Simulation summary

Calculations on Si3Ge:C (P-4m2, [C] = 1.9×10²⁰ cm⁻³, 0.521% of Si sites) (ordered-alloy host, neutral dopant superlattice, 4 Si nearest neighbors, lattice fixed at the undoped r2SCAN value, -42m site, without SOC) with DFT-r2SCAN (remark: not checked against measurements; another form is close in energy, and other methods may prefer it) yield an EC at 0.33 of ΓZ minus E_CBM (undoped host) of 0.189 eV and a doping-induced change in the energy of the conduction valley at 0.33 of the way along Γ→Z relative to the CBM of 0.011 eV.